formula; symmetry; system; theory; result
tetragonal Rb2TlGaCl6; P4/mmm, No. 123; -; PBEsol; density of states N(E) averaged over approximately EF ± 0.2 eV 0.182 states/eV per atom
orthorhombic NiV2O6; Cmmm, No. 65; in the NiTa2O6 lattice; r²SCAN; "average nearest-neighbor distance 1.887 angstrom; ⟨d⟩ from the V site to its 6 NNs 1.959 angstrom"
cubic NaTaF6; Fm-3m, No. 225; (111) in-plane biaxial strain of +2%; PET-OMat-S+D3(BJ) (machine-learned potential); atomic volume 18.8 Å3/atom
orthorhombic NiRu2Cu5; Pmmm, No. 47; -; PBEsol; density of states N(E) averaged over approximately EF ± 0.2 eV 0.909 states/eV per atom
orthorhombic Zr3Bi2Sb; Cmcm, No. 63; uniaxial strain ε = -3% along [010]; PET-MAD-S 1.6 (machine-learned potential); "elastic strain energy 9.106 meV per atom; longitudinal stress in uniaxial tension (+) or compression (−) -4.178 GPa"
monoclinic TiAu6Pb; C2/m, No. 12; -; PET-OMAD-S (machine-learned potential); formation energy -0.15 eV/atom
triclinic ZnIn2S2TeSe; P1, No. 1; -; HSE06; atomic volume 27.7 Å3/atom
hexagonal MgPbSSe; P-6m2, No. 187; (0001) in-plane biaxial strain of +1.6%; PBEsol; lowest optical phonon frequency at Γ (imaginary shown as negative) 35.16 cm-1
TiNb4N5; C2/m; at 12 GPa; PBEsol; atomic volume 9.9 Å3/atom
orthorhombic NaAg3HfS4; Ima2, No. 46; -; r²SCAN; "directionally averaged hole effective mass (harmonic mean) 1.389 m_e; E − E(P-43m ordering) 74.05 meV per atom"
rhombohedral Pt2NiSi3; R3m, No. 160; (11-20) in-plane biaxial strain of -2%; HISS; theoretical Eg 0.00 eV
tetragonal Zr2Ge; P4/nmm, No. 129; -; r²SCAN; "density of states N(E) averaged over approximately EF ± 0.2 eV 0.635 states/eV per atom; Voigt–Reuss–Hill shear modulus 60.90 GPa; Hill-averaged Young's modulus 156.3 GPa; second-order elastic constant C11 162.8 GPa; second-order elastic constant C12 105.8 GPa; second-order elastic constant C13 70.64 GPa"